Computed values

Measurements on Ga2S3 (Cc) find an optical gap of 3.44 eV (α, monoclinic). According to r²SCAN, monoclinic Ga2S3 (Cc) has a computed lowest direct bandgap of 2.32 eV.